Calculated properties

## tetragonal ScCu3Ba2O6 (P4/mmm, #123)
r2SCAN+U results
electrons per atom (filled shells, O 2p): 5.2
band centre from the valence band top (filled shells, O 2p): -2.84 eV

## triclinic C14H14N4O6 (P-1, #2)
r2SCAN+rVV10 results
formation energy: -0.39 eV/atom

## La2Ti3O9 (P-1)
DFT-r2SCAN results
hydrostatic bulk modulus: 127 GPa

## rhombohedral K2ICl (R-3m, #166)
r2SCAN+rVV10 results
theoretical band gap: 4.36 eV